Computed values

At the harmonic transition-state theory on rev-vdW-DF2 level, the reaction SiH2OC(CF3)(CHC(CF3)(O))* → hfac* + SiH2* on Ir(111) (hfac: hexafluoroacetylacetonate) (remark: this method missed its lab check on barriers; further bonds break past the saddle) shows a log10 of the reverse rate coefficient in s⁻¹ per surface site at 300 °C, for unit coverages of the reacting species of 9.0.
According to harmonic transition-state theory on rev-vdW-DF2, the dissociation step *RuH(PF3)3 → *RuH(PF3)2 + *PF3 on the (0001) facet of Ru (remark: this method missed its lab check on barriers; a bond is so stretched that an adsorbate may be little more than its pieces; a ligand is bound by another atom than usual; an earlier saddle may be higher) has a log10 of the reverse rate coefficient in s⁻¹ per surface site at 300 °C, for unit coverages of the reacting species of 6.2.
According to harmonic transition-state theory on RPBE//rev-vdW-DF2, the reaction PH2* → PH* + H* on Mo/N-terminated β-Mo2N(001) (remark: the program warned about an electronic state; the saddle is mainly another motion than the bond's breaking) has a log10 of the reverse rate coefficient in s⁻¹ per surface site at 300 °C, for unit coverages of the reacting species of 2.6.
At the harmonic transition-state theory on optB88-vdW//rev-vdW-DF2 level, the surface dissociation step CH3CH(CH3)NCCHNC(CH)CH3* + * → CH3CH(CH3)NCCHNC(C)CH3* + H* on Al/Co-terminated CoAl(110) (remark: the same calculation in rev-vdW-DF2 missed its lab check on barriers) shows a log10 of the reverse rate coefficient in s⁻¹ per surface site at 300 °C, for unit coverages of the reacting species of 6.2.
According to harmonic transition-state theory on rev-vdW-DF2, the NH3 + F → NH2 + HF reaction with all species adsorbed on Ni/Si-terminated NiSi(111) (remark: this method missed its lab check on barriers; a lower minimum than the products' lies just after the saddle) has a log10 of the reverse rate coefficient in s⁻¹ per surface site at 300 °C, for unit coverages of the reacting species of 11.8.
At the harmonic transition-state theory on optB88-vdW//rev-vdW-DF2 level, the reaction H2* → 2 H* on Mo(110) precovered with 2.3 (Cp) per nm² (1.75 nm² cell) (remark: the same calculation in rev-vdW-DF2 missed its lab check on clean surfaces' barriers) shows a log10 of the reverse rate coefficient in s⁻¹ per surface site at 300 °C, for unit coverages of the reacting species of 5.5 and a log10 of the reactive sticking coefficient at 300 °C, neglecting site blocking by the layer of 0.0.
At the harmonic transition-state theory on RPBE//rev-vdW-DF2 level, the reaction cyclo[CH(CH2CH3)CH2CH2CH2CH2]* → cyclo[C(CH2CH3)CH2CH2CH2CH2]* + H* on Rh(211) shows a log10 of the reverse rate coefficient in s⁻¹ per surface site at 300 °C, for unit coverages of the reacting species of 5.9 and a log10 of the reactive sticking coefficient at 300 °C of -13.9.
At the harmonic transition-state theory on RPBE//rev-vdW-DF2 level, the reaction AlH(CH3)2* + RuCl4* → AlH(CH3)2Cl* + RuCl3* on the Al-terminated RuAl(100) surface (remark: a bond is so stretched that an adsorbate may be little more than its pieces) shows a log10 of the reverse rate coefficient in s⁻¹ per surface site at 300 °C, for unit coverages of the reacting species of 2.8.
At the harmonic transition-state theory on rev-vdW-DF2 level, P2* cracking to 2 atomic P* on a RhAl(110) slab with an Al/Rh mixed termination (remark: this method missed its lab check on barriers) shows a log10 of the reverse rate coefficient in s⁻¹ per surface site at 300 °C, for unit coverages of the reacting species of 8.1.
According to harmonic transition-state theory on r2SCAN+rVV10//rev-vdW-DF2, formation of cyclo[CH(SiI2)CHCHCHCH]* and I* from cyclo[CH(SiI3)CHCHCHCH]* on the CoSi(100) facet with Co/Si termination (remark: the same calculation in rev-vdW-DF2 missed its lab check on barriers; a bond is so stretched that an adsorbate may be little more than its pieces; the barrier may be too low, as DFT didn't follow the whole path; the slab's lower magnetic state isn't used) has a log10 of the reverse rate coefficient in s⁻¹ per surface site at 300 °C, for unit coverages of the reacting species of -9.2.
According to harmonic transition-state theory on RPBE//rev-vdW-DF2, the reaction Ti(CH3CH(CH3)OH)(CH3CH(CH3)O)N* → Ti(CH3CH(CH3)O)N* + CH3CH(CH3)OH* on N/Ti-terminated TiN(100) (remark: a lower minimum than the products' lies just after the saddle) has a log10 of the reverse rate coefficient in s⁻¹ per surface site at 300 °C, for unit coverages of the reacting species of 11.0.
At the harmonic transition-state theory on r2SCAN+rVV10//rev-vdW-DF2 level, the reaction HCN* → CN* + H* on Al/Sc-terminated Al3Sc(111) (remark: the same calculation in rev-vdW-DF2 missed its lab check on barriers; the surface itself rearranges) shows a log10 of the reverse rate coefficient in s⁻¹ per surface site at 300 °C, for unit coverages of the reacting species of 2.3.
According to harmonic transition-state theory on rev-vdW-DF2, the Ta(C2H5)Br4* + H* -> TaBr4* + C2H6* step on the Al-terminated Al3Ta(110) slab (remark: this method missed its lab check on barriers) has a log10 of the reverse rate coefficient in s⁻¹ per surface site at 300 °C, for unit coverages of the reacting species of -4.8.
At the harmonic transition-state theory on r2SCAN+rVV10//rev-vdW-DF2 level, AlH(CH3)2Cl(a) + Cu(a) → Al(CH3)2Cl(a) + CuH(a) on θ-CuAl2(001) (Al-terminated) (remark: the same calculation in rev-vdW-DF2 missed its lab check on barriers) shows a log10 of the reverse rate coefficient in s⁻¹ per surface site at 300 °C, for unit coverages of the reacting species of 10.2.
At the harmonic transition-state theory on RPBE//rev-vdW-DF2 level, the cleavage of adsorbed SiH3F into adsorbed SiH2F and one H adatom on the Si-terminated (021) face of TiSi2 in the C49 structure (lattice constants ordered a < c < b) shows a log10 of the reverse rate coefficient in s⁻¹ per surface site at 300 °C, for unit coverages of the reacting species of 4.2 and a log10 of the reactive sticking coefficient at 300 °C of -6.6.
At the harmonic transition-state theory on optB88-vdW//rev-vdW-DF2 level, the decomposition of adsorbed AlH(N(CH3)2) to adsorbed Al(N(CH3)2) and an adsorbed hydrogen atom on the Al/Ir-terminated (110) surface of IrAl (remark: the same calculation in rev-vdW-DF2 missed its lab check on barriers) shows a log10 of the reverse rate coefficient in s⁻¹ per surface site at 300 °C, for unit coverages of the reacting species of 10.7.
At the harmonic transition-state theory on r2SCAN+rVV10//rev-vdW-DF2 level, surface decomposition of CH2C* to CHC* + H* on the Si termination of tetragonal-phase MoSi2(112) (remark: the same calculation in rev-vdW-DF2 missed its lab check on barriers) shows a log10 of the reverse rate coefficient in s⁻¹ per surface site at 300 °C, for unit coverages of the reacting species of -1.6.
According to harmonic transition-state theory on RPBE//rev-vdW-DF2, the reaction Ti(N(CH3)2)2* → Ti(CH3NCH2)(N(CH3)2)* + H* on Al-terminated γ-TiAl(110) (remark: the barrier may be too low, as DFT didn't follow the whole path) has a log10 of the reverse rate coefficient in s⁻¹ per surface site at 300 °C, for unit coverages of the reacting species of 6.9.
At the harmonic transition-state theory on RPBE//rev-vdW-DF2 level, CH3CHCH2_ads → CH3CHCH_ads + H_ads on aluminum-terminated Al3Ti(110) shows a log10 of the reverse rate coefficient in s⁻¹ per surface site at 300 °C, for unit coverages of the reacting species of 7.8 and a log10 of the reactive sticking coefficient at 300 °C of -13.7.
At the harmonic transition-state theory on r2SCAN+rVV10//rev-vdW-DF2 level, the elementary step SiCH2CHCH2* → CH2CHCH2* + Si* on the Ni-terminated (100) surface of δ-Ni2Si (axes b < a < c) (remark: the same calculation in rev-vdW-DF2 missed its lab check on barriers; the surface itself rearranges) shows a log10 of the reverse rate coefficient in s⁻¹ per surface site at 300 °C, for unit coverages of the reacting species of 5.6.
At the harmonic transition-state theory on RPBE//rev-vdW-DF2 level, the reaction HBr* → Br* + H* on Si-terminated ZrSi2(021) (axes c < a < b) (remark: the saddle is mainly another motion than the bond's breaking) shows a log10 of the reverse rate coefficient in s⁻¹ per surface site at 300 °C, for unit coverages of the reacting species of -3.2 and a log10 of the reactive sticking coefficient at 300 °C of -3.5.
At the harmonic transition-state theory on RPBE//rev-vdW-DF2 level, CCCCC* dissociation into CCCC* and C* on the Ru/Si-terminated (110) surface of CsCl-type RuSi (remark: the surface itself rearranges) shows a log10 of the reverse rate coefficient in s⁻¹ per surface site at 300 °C, for unit coverages of the reacting species of 1.6.
At the harmonic transition-state theory on rev-vdW-DF2 level, SiH2I_ads → SiH2_ads + I_ads on silicon-terminated TaSi2(10-12) (remark: this method missed its lab check on barriers; the surface itself rearranges) shows a log10 of the reverse rate coefficient in s⁻¹ per surface site at 300 °C, for unit coverages of the reacting species of 4.7.
At the harmonic transition-state theory on RPBE//rev-vdW-DF2 level, the surface reaction NiCl2(ads) + Al(ads) → AlCl(ads) + NiCl(ads) on Al/Ni-terminated NiAl(110) (remark: a lower minimum than the products' lies just after the saddle) shows a log10 of the reverse rate coefficient in s⁻¹ per surface site at 300 °C, for unit coverages of the reacting species of 1.0.
According to harmonic transition-state theory on rev-vdW-DF2, the dissociation of star-shaped C4* into CCC* and C* on Si-terminated NbSi2(10-12) (star-C4: three bare carbon atoms around a fourth) (remark: this method missed its lab check on barriers; the surface itself rearranges; a lower minimum than the products' lies just after the saddle) has a log10 of the reverse rate coefficient in s⁻¹ per surface site at 300 °C, for unit coverages of the reacting species of 5.5.